GaN(10-10) surface without adsorbates, reaction PH3(g) → PH2* + H* (dissociative adsorption; PH2 goes to the Ga atom and H to the N atom) at two top atoms that face each other across a trough (bare Ga and bare N), slab model with a 1.32 nm² lateral cell by r²SCAN+rVV10 (remark: not checked against measurements) → reactant adsorption energy (negative if bound) -1.04 eV, E(product) − E(separated reactants) -1.88 eV
gaseous PtCl(PMe3), name: chloro(trimethylphosphine)platinum by ωB97M-V//ωB97X-D3(BJ) (remark: not checked against measurements) → EA (adiabatic) 2.13 eV
cubic SiC [No. 216], relaxed [100] tensile loading at a fixed hydrostatic pressure of 8 GPa, with the pressurized crystal as the stress and strain reference by DFT (r2SCAN) → [010] lateral strain at a longitudinal tensile strain of 30% -2.7 %, [010] lateral strain at a longitudinal tensile strain of 32.5% -2.4 %, [010] lateral strain at a longitudinal tensile strain of 35% -2.7 %, [010] lateral strain at a longitudinal tensile strain of 37.5% -2.9 %, [010] lateral strain at a longitudinal tensile strain of 40% -3.6 %
H-covered Si(110) with one adatom bound to each topmost Si, etch step (*Si)(*SiH)Si(OH)2 + H2O(g) + H2O(g) → (*SiH)Si(OH)3 + *SiH + H2O(g) (H2O breaking the Si-Si back bond, with a second H2O as the proton's relay; once the site has reacted with 1 H2O), simulation box with 1.25 nm² in-plane area by r²SCAN+rVV10 (remark: its k-points omit Γ, so the gap may be too wide) → highest occupied level of the slab relative to the vacuum level before reaction -5.18 eV, energy of the lowest unoccupied state of the initial slab, referenced to vacuum -3.14 eV, vacuum-referenced energy of the slab's highest occupied state after reaction and desorption of any volatile product -5.14 eV, lowest unoccupied energy level of the slab relative to vacuum after the reaction step and removal of any gaseous product -3.03 eV
bare Cu(110) slab, O atom (in ClMoO2; bonded to Mo, and to Cu of the surface) of the adsorbed product of the step MoO2Cl2 → MoO2Cl* + Cl*, at a coverage of 0.93/nm² by RPBE ΔSCF on r²SCAN+rVV10 geometries (remark: its lab check passed, but had no case like this; not fully relaxed in its magnetic state; the product may have lower forms) → O 1s core-level binding energy (CLBE, Fermi-level reference, aligned to one measured peak) 530.25 eV
Ga-Zn-O in the amorphous phase (Ga:Zn at. ratio 1:2), Zn atom (with a share of the trapped electrons; neighbours O at 1.95, 1.96 and 2.07 Å; nearest metal Zn at 2.45 Å; 1.98 Å from the defect) at an O vacancy holding one H (charge -1; as H on metal; the missing O was bonded to 1 Ga and 3 Zn; nearest metals Zn at 1.7 Å, Ga at 1.9 Å, Zn at 1.9 Å, Zn at 2.0 Å and Zn at 3.5 Å) by HSE06 ΔSCF on r²SCAN geometries (remark: not checked against measurements; a learned potential made the glass; it may ionize in a larger cell; metals trap two of the electrons, and in HSE06 such forms are almost never as stable as charge +1; without the cell's charged background, about 0.2 eV higher per unit of positive charge) → zinc 2p core-level binding energy minus its mean value in the film without defects -0.54 eV
amorphous SiO2 slab bearing 4.1 OH per square nanometer of surface, band of the O-H stretch of hydrogen-bonded OH bonded to Hf and Si (one mode per cell) at the reacting site after the step O-H* + (O)2Hf(NEtMe)2* → (O)3Hf(NEtMe)* + HNEtMe (earlier: Hf(NEtMe)4 binds at O-H and loses NEtMe as HNEtMe, then the grafted group loses NEtMe as HNEtMe to another O-H), computational cell 1.5 nm² in area by DFT (PBEsol) (remark: not checked against measurements; one small patch, and a learned potential made the glass; the product may have lower forms; rough, from few k-points) → absolute IR intensity A per cell (E ∥ surface, both directions summed) 980 km/mol
dissociation of adsorbed SiH3Cl into adsorbed SiH3 and Cl on the Br-covered, Si-terminated TaSi2(10-12) surface (7.9 Br nm⁻²), slab area 1.53 × 10⁻¹⁴ cm² per cell by harmonic transition-state theory on optB88-vdW//rev-vdW-DF2 (remark: the same calculation in rev-vdW-DF2 missed its lab check on clean surfaces' barriers; the surface itself rearranges; an adsorbed state may be short-lived; the layer has a lower arrangement that the search missed; the layer rearranges into a higher form than its reference, and a lower one may exist; may include a further rebuilding of the surface) → log10 of the forward rate constant in s⁻¹ at 200 °C -12.1, log10 of the forward rate constant in s⁻¹ at 300 °C -8.3, log10 of the forward rate constant in s⁻¹ at 400 °C -5.7
hydroxylated monoclinic HfO2(001) surface bearing 7.6 bridging OH/nm², etch step *Hf + *OH + HF(g) + HF(g) → *Hf-F + HF(g) + H2O(g) (HF turning OH into H2O, with a second HF as the proton's relay), periodic surface cell, 1.06 nm² in area by r²SCAN+rVV10 → length of the newly formed Hf-F bond in the product 1.96 angstrom
In-Ga-O in the amorphous phase (In:Ga at. ratio 1:5), Ga atom (bonded to 4 O at 1.88 to 1.90 Å), quenched structure 5, no defects by r²SCAN with semicore states (remark: such values missed their lab check; a learned potential made the glass) → ⁷¹Ga quadrupole coupling constant (C_Q) -18.5 MHz
gaseous MoF(NH2), name: amidofluoromolybdenum by G0W0@ωB97X-D3(BJ)//ωB97X-D3(BJ) (remark: not checked against measurements) → binding energy of occupied level 7 counted down from the HOMO, degenerate levels counted once 13.4 eV, binding energy of occupied level 8 counted down from the HOMO, degenerate levels counted once 13.9 eV, binding energy of occupied level 9 counted down from the HOMO, degenerate levels counted once 14.1 eV, binding energy of occupied level 10 counted down from the HOMO, degenerate levels counted once 14.7 eV, binding energy of occupied level 11 counted down from the HOMO, degenerate levels counted once 15.0 eV, binding energy of occupied level 12 counted down from the HOMO, degenerate levels counted once 16.6 eV
rutile GeO2, Al_{Ge}-N_{O} complex, charge +1, spin 1/2, about C1 symmetry, nucleus: Ge with 5 O at 1.84 to 1.92 Å and 1 N at 1.94 Å, 1.94 Å from the atom with the most spin by r²SCAN on HSE06 geometries (remark: this charge is never the stable one; the sign means little, as η is near 1) → C_Q(⁷³Ge) -23.2 MHz